| compound | symmetry | case | method | DOS near E$_F$ (about ±0.2 eV) [states/eV per atom] |
|---|---|---|---|---|
| TaVSi (tantalum vanadium silicide) | P4/nmm | (100) surface plane, 12.3 Å thick | PBEsol | 0.751 |